First-principles data

When KBaBiUO7 (P21/m) is calculated with r2SCAN, the largest eigenvalue of κ_lat (r2SCAN, phonon BTE, T = 300 K) is 1.58 W m⁻¹ K⁻¹.

We ran r2SCAN on YTa3N6 (P21/m) and found that its largest eigenvalue of κ_lat (r2SCAN, phonon BTE, T = 300 K) is 4.87 W m⁻¹ K⁻¹ and its r2SCAN-calculated κ_ph/CLTE at room temperature is 0.33 MW/m.

When InLuCa2Te4 (Cmmm) (temperature: 300) is calculated with r2SCAN, the largest eigenvalue of κ_lat (r2SCAN, phonon BTE, T = 300 K) is 2.73 W m⁻¹ K⁻¹, the isotope-pure κ_ph at room temperature, averaged over directions (BTE, r2SCAN) is 2.49 W m⁻¹ K⁻¹, the Γ_4ph/Γ_total of heat-carrying phonons (r2SCAN, 300 K) is 15 %, the κ-weighted median phonon MFP (r2SCAN, BTE, 300 K) is 18.2 nm, the lattice thermal conductivity along the a axis at room temperature from the Boltzmann transport equation with r2SCAN is 2.37 W m⁻¹ K⁻¹ and the κ_lat,b (300 K, BTE, r2SCAN) is 2.28 W m⁻¹ K⁻¹.

When BiGaNaSb3 (Pnma) (temperature: 300) is calculated with r²SCAN+rVV10, the largest eigenvalue of κ_lat (r2SCAN, phonon BTE, T = 300 K) is 1.42 W m⁻¹ K⁻¹, the isotope-pure κ_ph at room temperature, averaged over directions (BTE, r2SCAN) is 0.75 W m⁻¹ K⁻¹, the relative weight of four-phonon processes in the scattering of heat-conducting phonons at room temperature (r2SCAN Boltzmann transport) is 14.1 %, the κ-weighted median phonon MFP (r2SCAN, BTE, 300 K) is 8.7 nm, the lattice thermal conductivity along the a axis at room temperature from the Boltzmann transport equation with r2SCAN is 0.42 W m⁻¹ K⁻¹ and the κ_lat,b (300 K, BTE, r2SCAN) is 1.42 W m⁻¹ K⁻¹.

When ZnV4Se8 (F-43m) (temperature: 300) is calculated with r2SCAN (remark: without scattering by spins), the largest eigenvalue of κ_lat (r2SCAN, phonon BTE, T = 300 K) is 8.76 W m⁻¹ K⁻¹, the isotope-pure κ_ph at room temperature, averaged over directions (BTE, r2SCAN) is 8.91 W m⁻¹ K⁻¹, the lattice thermal conductivity along the a axis at room temperature from the Boltzmann transport equation with r2SCAN is 8.76 W m⁻¹ K⁻¹, the κ_lat,b (300 K, BTE, r2SCAN) is 8.76 W m⁻¹ K⁻¹ and the c-axis phonon thermal conductivity κ_ph at room temperature (Boltzmann transport equation, r²SCAN meta-GGA) is 8.76 W m⁻¹ K⁻¹.

We ran r²SCAN+rVV10 on TiGeO4 (Cmmm) (temperature: 300) and found that its largest eigenvalue of κ_lat (r2SCAN, phonon BTE, T = 300 K) is 31.36 W m⁻¹ K⁻¹, its isotope-pure κ_ph at room temperature, averaged over directions (BTE, r2SCAN) is 22.58 W m⁻¹ K⁻¹, its relative weight of four-phonon processes in the scattering of heat-conducting phonons at room temperature (r2SCAN Boltzmann transport) is 5.0 %, its κ-weighted median phonon MFP (r2SCAN, BTE, 300 K) is 29.7 nm, its lattice thermal conductivity along the a axis at room temperature from the Boltzmann transport equation with r2SCAN is 16.08 W m⁻¹ K⁻¹ and its κ_lat,b (300 K, BTE, r2SCAN) is 19.12 W m⁻¹ K⁻¹.

We ran r2SCAN on ZrBeO3 (R-3c) (temperature: 300) and found that its largest eigenvalue of κ_lat (r2SCAN, phonon BTE, T = 300 K) is 13.89 W m⁻¹ K⁻¹, its isotope-pure κ_ph at room temperature, averaged over directions (BTE, r2SCAN) is 13.95 W m⁻¹ K⁻¹, its relative weight of four-phonon processes in the scattering of heat-conducting phonons at room temperature (r2SCAN Boltzmann transport) is 3.9 %, its κ-weighted median phonon MFP (r2SCAN, BTE, 300 K) is 44.4 nm, its lattice thermal conductivity along the a axis at room temperature from the Boltzmann transport equation with r2SCAN is 13.89 W m⁻¹ K⁻¹ and its κ_lat,b (300 K, BTE, r2SCAN) is 13.89 W m⁻¹ K⁻¹.

We ran r2SCAN on IrInAg2O4 (P-31m) (temperature: 300, grain: 50) and found that its largest eigenvalue of κ_lat (r2SCAN, phonon BTE, T = 300 K) is 19.43 W m⁻¹ K⁻¹, its isotope-pure κ_ph at room temperature, averaged over directions (BTE, r2SCAN) is 17.98 W m⁻¹ K⁻¹, its relative weight of four-phonon processes in the scattering of heat-conducting phonons at room temperature (r2SCAN Boltzmann transport) is 15.1 %, its κ-weighted median phonon MFP (r2SCAN, BTE, 300 K) is 78.5 nm, its lattice thermal conductivity along the a axis at room temperature from the Boltzmann transport equation with r2SCAN is 19.43 W m⁻¹ K⁻¹ and its κ_lat,b (300 K, BTE, r2SCAN) is 19.43 W m⁻¹ K⁻¹.

We ran r²SCAN+rVV10 on LiAgGa2Te4 (I-42m) (temperature: 300) and found that its largest eigenvalue of κ_lat (r2SCAN, phonon BTE, T = 300 K) is 3.34 W m⁻¹ K⁻¹, its isotope-pure κ_ph at room temperature, averaged over directions (BTE, r2SCAN) is 2.83 W m⁻¹ K⁻¹, its relative weight of four-phonon processes in the scattering of heat-conducting phonons at room temperature (r2SCAN Boltzmann transport) is 21.9 %, its κ-weighted median phonon MFP (r2SCAN, BTE, 300 K) is 38.6 nm, its lattice thermal conductivity along the a axis at room temperature from the Boltzmann transport equation with r2SCAN is 3.34 W m⁻¹ K⁻¹ and its κ_lat,b (300 K, BTE, r2SCAN) is 3.34 W m⁻¹ K⁻¹.

We ran r2SCAN on ZnCdCu4O8 (P2/c) and found that its largest eigenvalue of κ_lat (r2SCAN, phonon BTE, T = 300 K) is 2.55 W m⁻¹ K⁻¹.

We ran r2SCAN on RbKSnSi3As6 (C2/c) (temperature: 300) and found that its largest eigenvalue of κ_lat (r2SCAN, phonon BTE, T = 300 K) is 0.85 W m⁻¹ K⁻¹, its isotope-pure κ_ph at room temperature, averaged over directions (BTE, r2SCAN) is 0.64 W m⁻¹ K⁻¹, its relative weight of four-phonon processes in the scattering of heat-conducting phonons at room temperature (r2SCAN Boltzmann transport) is 23.7 %, its κ-weighted median phonon MFP (r2SCAN, BTE, 300 K) is 3.4 nm, its lattice thermal conductivity along the a axis at room temperature from the Boltzmann transport equation with r2SCAN is 0.85 W m⁻¹ K⁻¹ and its κ_lat,b (300 K, BTE, r2SCAN) is 0.79 W m⁻¹ K⁻¹.

We ran r2SCAN on RbKHfTaON3 (Pbca) and found that its largest eigenvalue of κ_lat (r2SCAN, phonon BTE, T = 300 K) is 0.90 W m⁻¹ K⁻¹.

We ran r²SCAN+rVV10 on NiGeS (Pca21) and found that its largest eigenvalue of κ_lat (r2SCAN, phonon BTE, T = 300 K) is 18.96 W m⁻¹ K⁻¹.

When Si2TeS3 (P2221) is calculated with r²SCAN+rVV10, the largest eigenvalue of κ_lat (r2SCAN, phonon BTE, T = 300 K) is 4.48 W m⁻¹ K⁻¹.

We ran r²SCAN+rVV10 on CdIn2SiAs4 (I-42m) and found that its largest eigenvalue of κ_lat (r2SCAN, phonon BTE, T = 300 K) is 8.91 W m⁻¹ K⁻¹.

We ran r2SCAN on CaNaI3 (R3c) (temperature: 300) and found that its largest eigenvalue of κ_lat (r2SCAN, phonon BTE, T = 300 K) is 0.85 W m⁻¹ K⁻¹, its isotope-pure κ_ph at room temperature, averaged over directions (BTE, r2SCAN) is 0.71 W m⁻¹ K⁻¹, its relative weight of four-phonon processes in the scattering of heat-conducting phonons at room temperature (r2SCAN Boltzmann transport) is 17.0 %, its κ-weighted median phonon MFP (r2SCAN, BTE, 300 K) is 18.6 nm, its lattice thermal conductivity along the a axis at room temperature from the Boltzmann transport equation with r2SCAN is 0.63 W m⁻¹ K⁻¹ and its κ_lat,b (300 K, BTE, r2SCAN) is 0.63 W m⁻¹ K⁻¹.